bare Ru(0001) slab, reaction MoCl5 → MoCl4* + Cl* at a full inhibitor layer of acetylacetone (enol) (bound by Hacac → C5H7O2* + ½ H2; 2.5 per nm²), less one molecule per cell,, surface cell area 1.57 nm² by rev-vdW-DF2//r²SCAN+rVV10 (remark: not checked against measurements) → energy of the adsorbed products relative to the separated reactants -4.65 eV
hydroxylated wurtzite ZnO(0001) (5.6 bridging OH/nm²), surface Zn atom (bonded to 3 O, and to Cl of the adsorbate; 1.1 Å below the adsorbate-free surface's top heavy atom; one of 2 alike) beside the adsorbed product of the step O-H* + ZrCl4 → O-ZrCl3* + HCl, surface coverage 0.92 nm⁻² by r²SCAN on r²SCAN+rVV10 geometries (remark: the slab has an unscreened polarization field; the product may have lower forms) → net Bader charge of the zinc atom in the ground state 1.30 e, Q_Bader of Zn (final state, incl. core-hole charge) 1.87 e
amorphous SiO2 with a surface OH density of 4.1 nm⁻², etch step (*O)3SiF + CF4(g) → (*O)2SiF2 + *OCF3 (CF4 breaking the Si-O back bond), at the silicon atom that originally has one 1.56 Å Si-F bond and 1.61, 1.62 and 1.63 Å Si-O bonds, losing the 1.63 Å bond, 1.45 nm² per cell by RPBE//r²SCAN+rVV10 (remark: not checked against measurements; one patch of a glass that a learned potential made; one site of one small amorphous model; the surface is metastable, as it has a lower form) → reactant adsorption energy (negative if bound) 0.05 eV, energy change on forming the product from the separated reactants -1.09 eV
formation of RuH(C6H6)(CH3O) from Ru(C6H6) and CH3OH by gas-phase oxidative addition by ωB97X-D3(BJ) → product O-H distance for the bond that was broken 2.37 angstrom, Mayer bond order (MBO) of the cleaved O–H bond in the product 0.04, newly formed Ru–O bond distance in the product 1.90 angstrom, Mayer's bond order for the new ruthenium-oxygen bond in the reaction product 0.83, newly formed Ru–H bond distance in the product 1.60 angstrom, Mayer's bond order for the new ruthenium-hydrogen bond in the reaction product 0.91
a free-standing (01-12) film of 8 cation layers cut from α (corundum, R-3c) Al2O3, indexed on a 4.8 × 4.8 × 13.0 Å cell, at -2% biaxial strain, bare by r²SCAN+rVV10 (remark: not checked against measurements) → average bond distance in metal layer 1 counting inward from the surface (mean of top and bottom) 1.837 angstrom, average bond distance in metal layer 2 counting inward from the surface (mean of top and bottom) 1.893 angstrom, average bond distance in metal layer 3 counting inward from the surface (mean of top and bottom) 1.876 angstrom, average bond distance in metal layer 4 counting inward from the surface (mean of top and bottom) 1.880 angstrom
GaAl7N8 [Cm], interstitial Cr, an ordered alloy by r2SCAN (remark: this charge state isn't settled) → Q_Bader(Cr), q = 0 0.66 e
monoclinic HfO2 [#14], Si_Hf-Si_Hf associate, in the q = 0 charge state by r2SCAN → net Bader charge of one oxygen atom located 3.1 Å from the centre of the defect -1.31 e, net Bader charge of one oxygen atom located 3.3 Å from the centre of the defect -1.32 e, net Bader charge of one oxygen atom located 3.5 Å from the centre of the defect -1.27 e, net Bader charge of one oxygen atom located 3.6 Å from the centre of the defect -1.41 e, mean Bader charge on 2 O atoms at 3.7 Å from the defect centre -1.48 e, net Bader charge of one oxygen atom located 4.5 Å from the centre of the defect -1.29 e
coherently strained Pt on Pd(110) by RPBE (remark: the same calculation in r2SCAN+rVV10 missed its lab check on wetting; the program warned about an electronic state; the slab's magnetism may be an artefact) → wetting energy per atom for monolayer 1 (relative to unstrained bulk metal, negative if wetting is favorable) 0.21 eV, layer-resolved formation energy per atom, ML 2, relative to unstrained bulk metal -0.07 eV, layer-resolved formation energy per atom, ML 3, relative to unstrained bulk metal 0.01 eV, Δγ for the first monolayer, bulk-metal reference 0.30 J/m², average energy per atom to desorb the whole first monolayer as free atoms 4.62 eV, burial energy per atom of the first monolayer, below the substrate's top layer -0.28 eV
dissociative attachment process e + CClI → I + CCl⁻ in the gas phase by PBE0-D3(BJ)//ωB97X-D3(BJ) (remark: not checked against measurements) → 0 K thermochemical limit for the reaction 0.74 eV
bare CoSi2(111), ending in a Si-Co-Si trilayer, surface Co atom (bonded to H and 7 Si; 0.5 Å below the adsorbate-free surface's top heavy atom) beside reacted SiHMe3 (split into C3H9Si (on Co) and H (on Co and Si)), coverage 0.91 per nm² by PBEsol ΔSCF on r²SCAN+rVV10 geometries (remark: its lab check passed, but had no case like this; other products may be lower) → ΔBE(Co 2p3/2) vs. the substrate peak -0.10 eV
ZrSi2 [#63], Cu_Si, Si 4c site with nearest-neighbor Si at 2.60 Å by RPBE (remark: not checked against measurements) → defect formation energy relative to the lowest-energy Cu site at the Zr-rich limit where a native defect becomes spontaneous 0.02 eV, defect formation energy relative to the lowest-energy Cu site at the Si-rich limit where a native defect becomes spontaneous 0.64 eV, relative formation energy of Cu (most stable site = 0) at chemical potentials midway between the two limits 0.02 eV
wurtzite GaN, Cd_Ga, direction-averaged, q = -1, n_def = 1e20 cm⁻³, carrier-phonon scattering not included by r²SCAN + T-matrix and Boltzmann transport (remark: this method missed its lab check on dopants that give free carriers; the defect's scattering is probably a little low) → κ_lat at 300 K with the defect modeled as a pure force-constant perturbation 151 W/m·K
gas-phase reaction Hf(NEt2)4 + H2S → Hf(NEt2)3(SH) + HNEt2 by r²SCAN-D4//PBE0-D3(BJ) (remark: not checked against measurements) → reaction enthalpy ΔHr at T = 298 K -51.9 kJ/mol
reaction Mo(NH2)(Cp)* → MoCp(NH)* + H* on Mo/N-terminated β-Mo2N(001) by r²SCAN+rVV10//rev-vdW-DF2 (remark: the same calculation in rev-vdW-DF2 missed its lab check) → forward barrier Ea,fwd, referenced to the adsorbed reactant 1.04 eV
gas-phase reaction IrCp(CO)(N2) → IrCp(CO) + N2 by a collision-limit estimate on ωB97M(2)//PBE0-D3(BJ) (remark: not checked against measurements; a ground state's spin is unsure) → log10 of an upper bound on the high-pressure rate constant in s⁻¹ at 200 °C 2.3, log10 of an upper bound on the high-pressure rate constant in s⁻¹ at 300 °C 5.0, log10 of an upper bound on the high-pressure rate constant in s⁻¹ at 400 °C 6.9
cubic diamond (C), diffusion of interstitial nitrogen, path: the lowest for long-range travel, charge 0 by r2SCAN (remark: this method missed its lab check) → migration barrier at a hydrostatic volumetric strain of -1.5% 1.925 eV, migration barrier at a hydrostatic volumetric strain of +1.5% 1.918 eV, activation energy for migration in the most favorable orientation, (001) biaxial strain of -2% 2.409 eV, activation energy for migration in the most favorable orientation, (001) biaxial strain of +2% 2.102 eV, activation energy for migration in the most favorable orientation, uniaxially stressed along [110] to -1% strain 1.935 eV, activation energy for migration in the most favorable orientation, uniaxially stressed along [110] to +1% strain 1.833 eV